tetragonal CuCsC2 (P4_2/mmc) / DFT-LDA / theoretical band gap 1.6 eV